First-principles data

monoclinic Y6Bi2SbTe3 (C2/m, monoclinic)
functional: r2SCAN+rVV10
unscreened plasma energy of free electrons: 4.07 eV
least unscreened plasma energy over polarisations: 3.79 eV
lowest plasmon: 1.29 eV
width of clear window above plasmon: 0.00 eV
sunlight absorbed by an opaque piece: 59 %
daylight through a 10 nm film: 49 %

La2Ir4InAs3 (P-4m2)
functional: DFT (r2SCAN)
unscreened plasma energy of free electrons: 3.41 eV
least unscreened plasma energy over polarisations: 3.12 eV
lowest plasmon: 15.65 eV
sunlight absorbed by an opaque piece: 50 %
daylight through a 10 nm film: 27 %
width of hyperbolic range: 0.00 eV

orthorhombic CaMg7Cu5 (Imm2, orthorhombic)
functional: DFT (r2SCAN)
unscreened plasma energy of free electrons: 5.16 eV
least unscreened plasma energy over polarisations: 5.01 eV
lowest plasmon: 11.39 eV
plasmonic quality −ε1/ε2 at 633 nm: 2.1
sunlight absorbed by an opaque piece: 19 %
daylight through a 10 nm film: 38 %

tetragonal U2OsC2 (I4/mmm, tetragonal)
functional: DFT (r2SCAN)
unscreened plasma energy of free electrons: 2.61 eV
least unscreened plasma energy over polarisations: 0.63 eV
lowest plasmon: 17.26 eV
sunlight absorbed by an opaque piece: 42 %
daylight through a 10 nm film: 20 %
width of hyperbolic range: 0.00 eV